inverse spinel MgGa2O4 in Imma, neutral vacancy on the O sublattice (V_O) (next to 3 Ga and 1 Mg), 28-atom supercell
functional: DFT-PBE
calculated widest band gap in the vicinity of the Fermi level: 1.439 eV
calculated gap between the highest occupied and lowest unoccupied levels: 1.439 eV

NbWSe4 in Cm, free-standing 2D crystal, 2-layer stack
functional: PBE+D3(BJ)
mean nearest-neighbour distance: 2.546 Å
thickness between the outermost atoms: 9.718 Å
average spacing between neighboring layers: 6.260 Å

CdAlGaS4 in P2, Bi dopant on a Cd site (Bi_Cd) (site 2 of 2), substitution level 1/4
functional: DFT-PBE
lattice constant a: 5.829 Å
cell length b: 9.991 Å
cell length c: 5.827 Å
average distance from the impurity site to the 4 nearest atoms: 2.760 Å
relative variation of the volume per atom: 3.530 %

Nb5Te4(001) surface in I4/m, 3.6 Å thick
functional: DFT (LDA)
remark: doubtful: it includes the strain energy of another functional's geometry
E_surf: 1.46 J/m^2

BaTaNb2O6 in Amm2
functional: DFT-r2SCAN
density of states N(E) averaged over approximately E_F ± 0.4 eV: 0.282 states/eV per atom

In2GaAlP4(010) surface in Cm, 8.0 Å thick
functional: DFT-PBEsol
mean nearest-neighbour distance: 2.380 Å
separation of the film's two opposite outermost atomic planes: 6.681 Å
shortest interatomic distance d_min: 2.305 Å

Zr2N2ClBr in R3m
functional: PET-OMat-S+D3(BJ) (machine-learned potential)
remark: without LO-TO splitting
highest phonon wavenumber at q = 0 (without LO–TO splitting): 611 1/cm

TaMo3N4 in P-3m1, (10-10) surface, 9.9 Å film
functional: WC
remark: doubtful: it includes the strain energy of another functional's geometry
E_surf: 2.43 J/m^2